SrScSn, (100) slab, thickness ≈ 7 Å, indices referred to the ordered cell, Zr substituted for the outermost Sc by HSE06 => E$_{vac}$ − E$_{F}$ 3.47 eV
Co$_{5}$Si (1 1 0) (P4/mmm), 5.4 Å thick by HISS (remark: doubtful: the cells may be in different spin or electronic states, so their differences needn't come from the stated change) => E$_{vac}$ − E$_{F}$ 4.15 eV